Formula & Symmetry & System & Functional & Remark & Result \\
\hline
SnSi5C6 & P3m1 & uniaxially strained by +1.6% along [0001] & PBE0@PBE & - & calculated VBM–CBM gap 2.2 eV \\
Sr2MgWO6 & I4/m & -3% biaxial strain in the (001) plane & r2SCAN & doubtful & CBM effective mass 1.30 m₀ \\
Co4NiSi10 (cobalt nickel silicide) & C2/m & - & PET-OMat-S (machine-learned potential) & without LO-TO splitting & maximum zone-center phonon frequency (no LO-TO splitting) 382 cm⁻¹ \\
InGaAl2O6 (indium gallium aluminum oxide) & Cm & - & MACE-MPA-0 (machine-learned potential) & without LO-TO splitting & maximum zone-center phonon frequency (no LO-TO splitting) 769 cm⁻¹ \\
Ni4GeSi3 & R3 & (0001) plane strained biaxially by -1% & PBE & - & density of electronic states g(E) within roughly 0.2 eV on either side of the Fermi level 0.369 states/eV per atom; strain energy per atom 1.814 meV atom⁻¹; half-trace of the in-plane stress tensor (compression negative) -2.436 GPa \\
VAu2CS & P-6m2 & - & SevenNet-0 (machine-learned potential) & doubtful: it relaxed to a cell whose proportions differ from the given one's by over 8%; without LO-TO splitting & maximum zone-center phonon frequency (no LO-TO splitting) 503 cm⁻¹ \\
trigonal Se & - & - & PBE+D3(BJ) & - & CBM effective mass 0.10 m₀ \\
PdNi3Si4 (palladium nickel silicide) & Pm & (100) plane strained biaxially by +1.5% & vdW-DF & - & density of electronic states g(E) within roughly 0.2 eV on either side of the Fermi level 0.303 states/eV per atom \\
AlInPAs & P3m1 & - & PBE & without LO-TO splitting & maximum zone-center phonon frequency (no LO-TO splitting) 370 cm⁻¹ \\
In3AlN4 (indium aluminum nitride) & P3m1 & - & PBE & - & compression modulus 134 GPa \\
intermetallic Ag4AuNiSn2 & P-4m2 & - & PBEsol & - & cell volume per atom 17 Å^3/atom \\
Ta2CN & Imm2 & - & PET-OMat-S (machine-learned potential) & - & ΔE_f -0.8 eV/atom \\
Ga2In2P2SbAs & P1 & - & r2SCAN & - & crystal density 5.084 g/cm³; mean NN distance 2.465 Å; a-axis lattice constant 7.996 Å; lattice constant b 7.999 Å; c-axis length 8.330 Å \\
ZrTiSi2 (zirconium titanium silicide) & Pmn21 & (001) plane strained biaxially by -0.5% & PBE & - & a-axis lattice constant 3.708 Å; lattice constant b 6.739 Å; c-axis length 5.197 Å; crystal density 4.994 g/cm³; mean NN distance 2.539 Å; shortest Si–neighbor distance in the first coordination shell 2.435 Å \\
AsGa2AlP4 & P-4m2 & - & MACE-MPA-0 (machine-learned potential) & without LO-TO splitting & maximum zone-center phonon frequency (no LO-TO splitting) 408 cm⁻¹ \\
Sr2HfSnO6 & P4/mmm & at 3 GPa & PBE & - & cell volume per atom 14 Å^3/atom \\
intermetallic Fe2PtNi & Pmmm & - & revPBE & - & density of electronic states g(E) within roughly 0.2 eV on either side of the Fermi level 0.598 states/eV per atom; average electron speed at the Fermi level 4.298 10⁵ m/s; spin polarization near E_F -42.48 %; largest local magnetic moment (spin contribution) 2.731 Bohr magnetons \\
intermetallic IrCuAl6 & P-6m2 & - & MACE-MPA-0 (machine-learned potential) & - & wavenumber of the lowest-lying optical phonon at the Brillouin zone centre (negative if imaginary) 57.45 cm⁻¹ \\
intermetallic BaAl2 & Fd-3m & - & PET-OMat-S (machine-learned potential) & - & compression modulus 43 GPa \\
SnGeC2 & Cm & (001) plane strained biaxially by -0.5% & r2SCAN & - & d_max from Ge to its first coordination shell 2.026 Å; ε_zz (z normal to the (001) plane) 0.139 % \\
ZnSiAs2 & I-42d & using the CdSiAs2 cell parameters & PBEsol & doubtful: the gap is so narrow that the bands may be inverted & CBM effective mass 0.03 m₀ \\
LaYO3 & P3m1 & at 10 GPa & PBEsol & - & a-axis lattice constant 3.732 Å; c-axis length 5.665 Å; crystal density 6.704 g/cm³; mean NN distance 2.270 Å; shortest Y–neighbor distance in the first coordination shell 2.165 Å; d_max from Y to its first coordination shell 2.201 Å \\
RuIr2Si6 (ruthenium iridium silicide) & I4/mmm & using the RuCo2Si6 cell parameters & rSCAN & - & density of electronic states g(E) within roughly 0.2 eV on either side of the Fermi level 0.323 states/eV per atom \\
Pt2VSe4Te2 & P-3m1 & - & r²SCAN+rVV10 & - & density of electronic states g(E) within roughly 0.2 eV on either side of the Fermi level 0.473 states/eV per atom; spin polarization near E_F 66.92 %; largest local magnetic moment (spin contribution) 1.842 Bohr magnetons \\